Crystal, Space group, Case, Theory, Remark, Result
α-Al2O3, -, "C_Al-Cl_O pair, in its lowest form at each charge", hybrid DFT (HSE06), the supercell may bias an open shell's anisotropy; not checked against measurements, "lowest eigenvalue of the elastic dipole tensor in charge state +1, with the Fermi level at the VBM (positive for lattice expansion) 8.4 eV; elastic dipole P_mid (intermediate eigenvalue, positive for outward expansion of the crystal), charge +1, E_F = VBM 20.4 eV; largest eigenvalue of the defect force-dipole tensor at charge +1, with the Fermi level at the valence band edge (positive when the defect expands the lattice) 22.3 eV"
gaseous TaF2Cl3, -, name: trichlorodifluorotantalum, G0W0@ωB97X-D3(BJ)//ωB97X-D3(BJ), not checked against measurements, "ionization energy of occupied level 1, counted from the highest, degenerate levels grouped 12.6 eV; ionization energy of occupied level 2, counted from the highest, degenerate levels grouped 12.8 eV; ionization energy of occupied level 3, counted from the highest, degenerate levels grouped 13.1 eV; ionization energy of occupied level 4, counted from the highest, degenerate levels grouped 14.4 eV; ionization energy of occupied level 5, counted from the highest, degenerate levels grouped 15.1 eV; ionization energy of occupied level 6, counted from the highest, degenerate levels grouped 15.3 eV"
"(-111) surface of monoclinic HfO2, originally clean, then Cl-substituted (O replaced by 2 Cl, 0.8 per nm²)", -, "recoil ejection of Hf from the surface, kick along the outward normal to the Hf atom, which has 5 Hf-O and 2 Hf-Cl bonds to the surface and lies 1.77 Å below the highest atom, 1.31 nm² cell at 0 K", DFT (r2SCAN), -, mean length of its Hf–O bonds with the surface prior to the kick 2.12 Å; mean length of its Hf–Cl bonds with the surface prior to the kick 2.76 Å; initial Bader charge of the Hf recoil atom 2.61 e; mean Bader charge ⟨q_Cl⟩ of its bonding partners before the recoil -0.69 e; mean Bader charge ⟨q_O⟩ of its bonding partners before the recoil -1.30 e
amorphous Ga-Zn mixed oxide with a molar Ga-to-Zn ratio of 1:1, -, "O atom (neighbours Zn at 1.89 Å (which has 3 O), Zn at 1.91 Å (3 O), Zn at 1.95 Å (4 O), Zn at 2.13 Å (4 O); 2.73 Å from the defect) at an O vacancy (charge +2; the missing O was bonded to 1 Ga and 2 Zn; nearest metals Ga at 2.3 Å, Zn at 2.4 Å, Zn at 2.9 Å, Ga at 2.9 Å and Ga at 3.1 Å)", r2SCAN with half a core hole, such values missed their lab check; a learned potential made the glass, O K-edge NEXAFS onset shift referenced to the same atom without the defect -0.12 eV; E_centroid(with defect) − E_centroid(without defect) for the same atom's O K-edge absorption -0.11 eV
alpha-cristobalite SiO2 (101) surface carrying 4.9 × 10¹⁴ single silanols/cm², -, "band of the Si-O stretch of OH bonded to Hf and Si (mixed with the motion of the slab's own bonds; one mode per cell) at the reacting site after the step B-O-H* + Hf(NMe2)4 → B-O-Hf(NMe2)3* + HNMe2 (earlier: BCl3 binds at O-H and loses Cl as HCl, then H2O replaces the grafted group's Cl with OH, releasing HCl (twice)), 1.6 nm² cell", rev-vdW-DF2, such values missed their lab check in r2SCAN+rVV10; the product may have lower forms, harmonic vibrational frequency 836 1/cm
gas-phase ligand exchange ScCl3 + Si(CH3)3(N(CH3)2) → Sc(N(CH3)2)Cl2 + SiCl(CH3)3, -, -, transition-state theory with Eckart tunneling on PW6B95-D3(BJ)//ωB97X-D3(BJ), "not checked against measurements; overstated, as the saddle lies below the reactants; the pair may be trapped as a complex", log₁₀[k_∞(100 °C)/(cm³ molec⁻¹ s⁻¹)] -17.2; log₁₀[k_∞(200 °C)/(cm³ molec⁻¹ s⁻¹)] -17.0; log₁₀[k_∞(300 °C)/(cm³ molec⁻¹ s⁻¹)] -16.9; log₁₀[k_∞(400 °C)/(cm³ molec⁻¹ s⁻¹)] -16.7
GaP, -, "Zn_Ga-V_P pair, charge 0, atom: Zn with 3 P at 2.29 Å, part of the defect", PBEsol ΔSCF on r2SCAN geometries, "such values missed their lab check, which had only other elements; one k-point can split like atoms by about 0.3 eV", Zn 2p core-level binding energy shift relative to substitutional Zn on the Ga site in charge state -1 0.78 eV
RuAl(110) with 1.0 F per nm² on its terrace, -, "etch step *RuF2 + *F → RuF3(g) (the Ru is an adatom, and takes F from the terrace), 1.00 nm² cell", rev-vdW-DF2//r2SCAN+rVV10, not checked against measurements; its electronic state is in doubt; r2SCAN+rVV10's magnetism here may be an artefact, "ΔE_r for forming the adsorbed products, before they desorb 0.81 eV; ΔE_r to the lowest-energy adsorbed product found 0.12 eV"
GaAs, -, "Ga_As-V_As pair, charge +2, spin 1/2, about Cs symmetry, nucleus: As with 4 Ga at 2.44 to 2.47 Å, 3.99 Å from the atom with the most spin, mean of 2 alike", hybrid DFT (HSE06), probably depends on the cell's size; the isotropic part lacks core polarization; in a test radical the isotropic part was over 25% off the all-electron value, ⁷⁵As isotropic hfcc 45.6 MHz; axial hyperfine interaction parameter b for ⁷⁵As (where A∥ = a + 2b) 26.7 MHz
Hf0.25Zr0.75O2 (polar orthorhombic Pca2₁) doped with Y on 6.25% of the cation sublattice and charge-balanced by vacancies on 1.56% of O sites, -, "stress-free, one quasi-random Zr23Hf7Y2O63 cell, uniform polarization reversal with the polar and spacer layers swapping roles", r2SCAN+rVV10, -, volume per cation at the transition state 34.07 Å^3; calculated bandgap energy (at the transition state) 4.12 eV
reactant complex (RC) of the protolysis SiBr2(NH2)2(g) + NH3(g) → SiBr(NH2)3(g) + HBr(g), -, singlet, ωB97X-D3(BJ), -, d(Si–Br) for the bond broken by the reaction 2.41 Å; Si–Br Mayer BO (bond cleaved in the reaction) 0.84; d(H–N) for the bond broken by the reaction 1.02 Å; H–N Mayer BO (bond cleaved in the reaction) 0.93; r(Si–N) for the bond made in the reaction 1.91 Å; silicon-nitrogen bond order from Mayer analysis for the bond that the reaction forms 0.76
Mo5Si3, #140, "W5Si3-type structure, in shear on (010) along [001], other stresses relaxed", DFT (r2SCAN), -, relative change in shear-plane spacing at 21% shear strain 1.0 %; relative change in shear-plane spacing at 24.5% shear strain 1.4 %; relative change in shear-plane spacing at 28% shear strain 2.0 %; relative change in shear-plane spacing at 31.5% shear strain 3.0 %
elementary step (CH3)2NNH2* + * → CH3N(CH2)NH2* + H* on Ni(111), -, -, RPBE//rev-vdW-DF2, not checked against measurements, ΔE_r (each adsorbed species calculated separately) 0.12 eV
bare β-Ga2O3(010), -, "ordered monolayer of the thiol C4H10S (R-SH → RS* + H*, R = butyl, H* on a surface anion), 1.46 molecules per nm², 1 per cell", r2SCAN+rVV10 on rev-vdW-DF2 geometries, "not checked against measurements; the uncoated surface has a lower, rebuilt form", "per-molecule reaction energy ΔE_r (from the uncoated surface and gaseous reactant, ΔE_r < 0 favorable) -3.30 eV"
"adsorbed SiHCl2 on NiSi(111) (mixed Ni/Si termination, CH2CHCH2 precoverage 1.7 nm⁻²)", -, 1.16 nm² cell, RPBE//rev-vdW-DF2, the same calculation in rev-vdW-DF2 missed its lab check on clean surfaces, E_f [HCl(g)/SiH4(g)/H2(g) reference] -1.85 eV; ΔE_ads relative to the clean surface (positive = weaker adsorption) 0.05 eV
Al diffusion along the symmetric tilt grain boundary of hcp Ru with boundary plane (10-11) and tilt axis [1-210], -, -, RPBE, the same calculation in r2SCAN missed its lab check, "Q = E_f + E_m along [1-210] (E_f = 0 if no defect must form) 3.59 eV; Q = E_f + E_m along [10-1-2] (E_f = 0 if no defect must form) 4.17 eV; activation energy in the easiest direction minus the bulk value -0.84 eV; lowest grain-boundary diffusion activation energy relative to bulk, including the segregation energy -1.30 eV"